Computed values

transition-state theory on r2SCAN+rVV10 gives the reaction O-H* + HfCp(NMe2)3 → O-Hf(NMe2)3* + CpH (HfCp(NMe2)3 = (cyclopentadienyl)tris(dimethylamido)hafnium) on 4H-SiC(0001) with 1 ML of OH (one atop each surface Si) (at a gas pressure of 10 Pa, in a 0.98 nm² simulation cell) (remark: this method missed its lab check on sticking probabilities; on the hexagonally stacked one of this polytype's two terraces; other bonds change too; the saddle may be that of another motion; with estimated vibrations) a log10 of the net rate per site in s⁻¹, ignoring competing reactions (150 °C) of -18.8, a log10 of the net rate per site in s⁻¹, ignoring competing reactions (250 °C) of -15.9, a log10 of the net rate per site in s⁻¹, ignoring competing reactions (350 °C) of -14.0 and a log10 of the net rate per site in s⁻¹, ignoring competing reactions (450 °C) of -12.5.

transition-state theory on optB88-vdW//r2SCAN+rVV10 predicts that the reaction Ru(EtCp)2 → C14H17Ru* + H* (by C-H scission, and then H2O leaves to the gas; Ru(EtCp)2 = bis(ethylcyclopentadienyl)ruthenium) at a full inhibitor layer of 3-hexyne (bound by hexyne + H* → C6H11*; 2.8 per nm²) on Cu2O(100) with 5.6 bridging OH per nm² (a model of copper's native oxide) (1.43 nm² cell, gas at 10 Pa) (remark: not checked against measurements; from a constrained structure, not a true saddle; the highest top is that of the by-product's leaving; with estimated vibrations) has a log10 of the net rate per site in s⁻¹, ignoring competing reactions (150 °C) of -18.2, a log10 of the net rate per site in s⁻¹, ignoring competing reactions (250 °C) of -14.8 and a log10 of the net rate per site in s⁻¹, ignoring competing reactions (350 °C) of -12.5.

transition-state theory on r2SCAN+rVV10 gives the reaction [C6H6N]H* + Ru(EtCp)2 → [C6H6N]Ru(EtCp)* + EtCpH (Ru(EtCp)2 = bis(ethylcyclopentadienyl)ruthenium) at a full inhibitor layer of aniline (bound by aniline → aniline*; 0.9 per nm²) on a-Al<sub>2</sub>O<sub>3</sub> surface covered with fluorine at 7.2 atoms/nm² (at a gas pressure of 10 Pa, in a 1.11 nm² simulation cell) (remark: not checked against measurements; an unconfirmed saddle; one patch of a glass that a learned potential made; the separated products may be too high; the slab has a lower form; with estimated vibrations) a log10 of the net rate per site in s⁻¹, ignoring competing reactions (150 °C) of -16.0, a log10 of the net rate per site in s⁻¹, ignoring competing reactions (250 °C) of -12.6 and a log10 of the net rate per site in s⁻¹, ignoring competing reactions (350 °C) of -10.6.

transition-state theory on HSE06-D3(BJ)//r2SCAN+rVV10 gives the reaction O-H* + MoO2Cl2 → O-MoO2Cl* + HCl at a full inhibitor layer of (dimethylamino)trimethylsilane (bound by SiMe3(NMe2) + H* → SiC3H9* + C2H7N; 2.3 per nm²) on hydroxylated rutile SnO<sub>2</sub> (110) slab with 4.7 terminal OH/nm² and 4.7 bridging OH/nm² (at a gas pressure of 10 Pa, in a 1.29 nm² simulation cell) (remark: not checked against measurements; from a constrained structure, not a true saddle; sensitive to the slab's thickness; the products lie above the transition state; with estimated vibrations) a log10 of the net rate per site in s⁻¹, ignoring competing reactions (250 °C) of -4.7, a log10 of the net rate per site in s⁻¹, ignoring competing reactions (400 °C) of -3.1 and a log10 of the net rate per site in s⁻¹, ignoring competing reactions (550 °C) of -2.1.

transition-state theory on r2SCAN+rVV10 gives the reaction CCTBA → Co2(CO)5(C6H10)* + CO (CCTBA = dicobalt hexacarbonyl tert-butylacetylene) at a full inhibitor layer of (dimethylamino)trimethylsilane (bound by SiMe3(NMe2) + H* → SiC3H9* + C2H7N; 2.8 per nm²) on a-SiO<sub>2</sub> slab with 4.1 surface OH per nm² (at a gas pressure of 10 Pa, in a 1.45 nm² simulation cell) (remark: not checked against measurements; from a constrained structure, not a true saddle; one patch of a glass that a learned potential made; the final products' energy is unknown; the slab has a lower form; with estimated vibrations) a log10 of the net rate per site in s⁻¹, ignoring competing reactions (150 °C) of -45.8, a log10 of the net rate per site in s⁻¹, ignoring competing reactions (250 °C) of -37.2 and a log10 of the net rate per site in s⁻¹, ignoring competing reactions (350 °C) of -31.3.

transition-state theory on r2SCAN+rVV10 gives the reaction Mo(CO)6 → Mo(CO)5* + CO* at a full inhibitor layer of butyltrihydroxysilane (bound by Si(nBu)(OH)3 → SiC4H11O3* + ½ H2; 5.2 per nm²) on bare Mo(110) slab (at a gas pressure of 10 Pa, in a 1.54 nm² simulation cell) (remark: not checked against measurements; an inhibitor lifts off the surface, over an unknown barrier; from a constrained structure, not a true saddle; includes a rearrangement of the surface; other bonds change too; the final products' energy is unknown; the inhibitors move aside, over an unknown barrier; the reference layer relaxed to a lower form; with estimated vibrations) a log10 of the net rate per site in s⁻¹, ignoring competing reactions (150 °C) of -78.5, a log10 of the net rate per site in s⁻¹, ignoring competing reactions (250 °C) of -64.2 and a log10 of the net rate per site in s⁻¹, ignoring competing reactions (350 °C) of -54.5.

transition-state theory on optB88-vdW//r2SCAN+rVV10 gives the reaction [C5H8N]* + Hf(NMe2)4 → NMe2* + [C5H8N]Hf(NMe2)3* (Hf(NMe2)4 = tetrakis(dimethylamido)hafnium) at a full inhibitor layer of pentanenitrile (bound by BuCN → C5H8N* + ½ H2; 2.5 per nm²) on bare Ru(0001) (1.57 nm² cell, gas at 10 Pa) (remark: not checked against measurements; a structure isn't fully relaxed; from a constrained structure, not a true saddle; the final products' energy is unknown; with estimated vibrations) a log10 of the net rate per site in s⁻¹, ignoring competing reactions (150 °C) of -20.0, a log10 of the net rate per site in s⁻¹, ignoring competing reactions (250 °C) of -17.5 and a log10 of the net rate per site in s⁻¹, ignoring competing reactions (350 °C) of -15.7.

transition-state theory on rev-vdW-DF2//r2SCAN+rVV10 gives the reaction Cu(dmap)2 → Cu(dmap)* + dmap* (Cu(dmap)2 = bis(1-dimethylamino-2-propoxo)copper) on bare Cu(111) slab (at a gas pressure of 10 Pa, in a 1.48 nm² simulation cell) (remark: this method missed its lab check on sticking probabilities; a higher saddle may lie on the way; a lower, reacted state exists; the product can fall back, so it assumes a further step that takes 1 s) a log10 of the net rate per site in s⁻¹, ignoring competing reactions (150 °C) of 3.3, a log10 of the net rate per site in s⁻¹, ignoring competing reactions (250 °C) of 2.6, a log10 of the net rate per site in s⁻¹, ignoring competing reactions (350 °C) of 2.1 and a log10 of the net rate per site in s⁻¹, ignoring competing reactions (450 °C) of 1.6.

transition-state theory on ωB97M-V//r2SCAN+rVV10 predicts that the reaction F* + Hf(OtBu)4 → OtBu* + HfF(OtBu)3 (Hf(OtBu)4 = tetrakis(tert-butoxo)hafnium) on amorphous Si<sub>3</sub>N<sub>4</sub> slab terminated by F (4.3 per nm²) and NH (4.3 per nm²) (at a gas pressure of 10 Pa, in a 1.16 nm² simulation cell) (remark: r2SCAN+rVV10 missed its lab check on sticking probabilities; crowded by its periodic images; its edge-sharing tetrahedra may be unusually reactive; one patch of a glass that a learned potential made; the slab has a lower form; with estimated vibrations) has a log10 of the net rate per site in s⁻¹, ignoring competing reactions (150 °C) of -3.2, a log10 of the net rate per site in s⁻¹, ignoring competing reactions (250 °C) of -3.6, a log10 of the net rate per site in s⁻¹, ignoring competing reactions (350 °C) of -3.9 and a log10 of the net rate per site in s⁻¹, ignoring competing reactions (450 °C) of -4.1.

transition-state theory on r2SCAN+rVV10 gives the reaction TiI4 → TiI3* + I* at a full inhibitor layer of aniline (bound by aniline → C6H6N* + ½ H2; 4.5 per nm²), less one molecule per cell, on clean (100) surface of TiN (at a gas pressure of 10 Pa, in a 1.78 nm² simulation cell) (remark: not checked against measurements; from a constrained structure, not a true saddle; the product can fall back, so it assumes a further step that takes 1 s; the top may be a constrained point on the way into the layer; with estimated vibrations) a log10 of the net rate per site in s⁻¹, ignoring competing reactions (250 °C) of -3.3, a log10 of the net rate per site in s⁻¹, ignoring competing reactions (400 °C) of -5.6 and a log10 of the net rate per site in s⁻¹, ignoring competing reactions (550 °C) of -7.0.

transition-state theory on ωB97M-V//r2SCAN+rVV10 predicts that the reaction N-H* + HfCl4 → N-HfCl3* + HCl at a full inhibitor layer of butanethiol (bound by BuSH + NH2* → C4H9S* + NH3; 3.4 per nm²), less one molecule per cell, on Si(100)-(2×1), with one NH2 and one H on each dimer, and every NH2 on the same side of the row (1.18 nm² cell, gas at 10 Pa) (remark: not checked against measurements; from a constrained structure, not a true saddle; with estimated vibrations) has a log10 of the net rate per site in s⁻¹, ignoring competing reactions (150 °C) of -5.1, a log10 of the net rate per site in s⁻¹, ignoring competing reactions (250 °C) of -1.4 and a log10 of the net rate per site in s⁻¹, ignoring competing reactions (350 °C) of -0.3.

transition-state theory on ωB97M-V//r2SCAN+rVV10 predicts that the reaction OctSH → C8H17S* + H* (by S-H scission; OctSH = 1-octanethiol) on a-HfO<sub>2</sub> slab with 6.7 surface OH per nm² (at a gas pressure of 10 Pa, in a 2.39 nm² simulation cell) (remark: r2SCAN+rVV10 missed its lab check on sticking probabilities; one patch of a glass that a learned potential made; the product can fall back, so it assumes a further step that takes 1 s; the product is barely a minimum; with estimated vibrations) has a log10 of the net rate per site in s⁻¹, ignoring competing reactions (150 °C) of -6.1, a log10 of the net rate per site in s⁻¹, ignoring competing reactions (250 °C) of -5.6, a log10 of the net rate per site in s⁻¹, ignoring competing reactions (350 °C) of -7.2 and a log10 of the net rate per site in s⁻¹, ignoring competing reactions (450 °C) of -8.4.